Calculated properties

Q: What does r²SCAN give for missing oxygen atom in amorphous In-Ga-Zn oxide with In, Ga and Zn in the atomic ratio 4:2:3 (O–(1 In, 2 Ga) sites, mean value) (remark: a learned potential made the glass; not checked against measurements)?
A: The energy relative to the average O site, charge +2 is 0.04 eV.

Q: What does r²SCAN give for an O vacancy in amorphous In-Ga oxide (In:Ga = 2:1) (mean over O sites bonded to 3 In) (remark: a learned potential made the glass; not checked against measurements)?
A: The energy relative to the average O site, charge +2 is -0.01 eV.

Q: What does r²SCAN give for interstitial H in non-crystalline Ga-Zn oxide of metal ratio Ga:Zn = 2:1 (O–(1 Ga, 3 Zn) sites, mean value) (remark: a learned potential made the glass; not checked against measurements)?
A: The energy relative to the average O site, charge +1 is -0.10 eV.

Task: estimate the r²SCAN result for V_O in a-In-Ga-O (In:Ga = 1:1) (O–(2 In, 1 Ga) sites, mean value) (remark: a learned potential made the glass; not checked against measurements).
Answer: energy relative to the average O site, charge +2 -0.02 eV

Q: What does r²SCAN give for an O vacancy in amorphous InGaZnO4 of low density (4.75 g/cm³) (mean over O sites bonded to 3 Ga) (remark: a learned potential made the glass; not checked against measurements)?
A: The energy relative to the average O site, charge +2 is 0.19 eV.

Task: estimate the r²SCAN result for interstitial H in non-crystalline In-Zn oxide of metal ratio In:Zn = 1:2 (O–(3 In, 1 Zn) sites, mean value) (remark: a learned potential made the glass; not checked against measurements).
Answer: energy relative to the average O site, charge +1 0.08 eV

Task: estimate the r²SCAN result for V_O in a-In-Zn-O (In:Zn = 5:1) (O–(2 In, 2 Zn) sites, mean value) (remark: a learned potential made the glass; not checked against measurements).
Answer: energy relative to the average O site, charge +2 0.11 eV

Q: What does r²SCAN give for interstitial H in amorphous In-Ga-Zn-O with an In:Ga:Zn atomic ratio of 3:1:1 (mean value for oxygen positions surrounded by 1 In, 1 Ga and 1 Zn) (remark: a learned potential made the glass; not checked against measurements)?
A: The energy relative to the average O site, charge +1 is -0.19 eV.

Q: What does r²SCAN give for interstitial H in amorphous In-Ga-Zn oxide (In:Ga:Zn = 1:3:2) (mean over O sites bonded to 1 In + 1 Ga + 1 Zn) (remark: a learned potential made the glass; not checked against measurements)?
A: The energy relative to the average O site, charge +1 is -0.23 eV.

Task: estimate the r²SCAN result for interstitial H in amorphous In-Ga-Zn-O with an In:Ga:Zn atomic ratio of 2:3:1 (O–(1 Ga, 2 Zn) sites, mean value) (remark: a learned potential made the glass; not checked against measurements).
Answer: energy relative to the average O site, charge +1 -0.31 eV

Task: estimate the r²SCAN result for interstitial H in amorphous In-Ga-Zn-O with an In:Ga:Zn atomic ratio of 2:1:2 (mean value for oxygen positions surrounded by 1 In, 1 Ga and 1 Zn) (remark: a learned potential made the glass; not checked against measurements).
Answer: energy relative to the average O site, charge +1 -0.11 eV

Q: What does r²SCAN give for V_O in a-Ga-Zn-O (Ga:Zn = 1:5) (O–(2 Ga, 2 Zn) sites, mean value) (remark: a learned potential made the glass; not checked against measurements)?
A: The energy relative to the average O site, charge +2 is 0.06 eV.

Q: What does r²SCAN give for V_O in a-In-Ga-O (In:Ga = 1:2) (averaged over O sites coordinated by 3 Ga) (remark: a learned potential made the glass; not checked against measurements)?
A: The energy relative to the average O site, charge +2 is 0.07 eV.

Q: What does r²SCAN give for missing oxygen atom in amorphous In-Ga-Zn oxide with In, Ga and Zn in the atomic ratio 1:1:2 (O–(1 Ga, 2 Zn) sites, mean value) (remark: a learned potential made the glass; not checked against measurements)?
A: The energy relative to the average O site, charge +2 is 0.05 eV.

Task: estimate the r²SCAN result for missing oxygen atom in amorphous In-Ga-Zn oxide with In, Ga and Zn in the atomic ratio 5:1:6 (averaged over O sites coordinated by 3 In) (remark: a learned potential made the glass; not checked against measurements).
Answer: energy relative to the average O site, charge +2 -0.11 eV

Q: What does r²SCAN give for an O vacancy in amorphous In-Ga-Zn oxide (In:Ga:Zn = 3:1:2) (mean over O sites bonded to 3 In + 1 Ga) (remark: a learned potential made the glass; not checked against measurements)?
A: The energy relative to the average O site, charge +2 is -0.03 eV.